First-principles data

1. Cu5Ge2 (space group Cmcm): r2SCAN bulk modulus K 127 GPa
2. orthorhombic InLa4Sn3 (space group Pmm2): r2SCAN density of states at the Fermi level with spin-orbit coupling 0.62 per eV per atom
3. NaCePu2Se4 (space group P2/m): r2SCAN+rVV10 ⟨q_Bader⟩(Na) 0.85 e, ⟨q_Bader⟩(Ce) 1.65 e, ⟨q_Bader⟩(Pu) 1.49 e, ⟨q_Bader⟩(Se) -1.37 e
4. rhombohedral Cl6HgNa2Pb (space group R3): r2SCAN+rVV10 calculated direct gap Eg,dir with spin-orbit coupling included 2.98 eV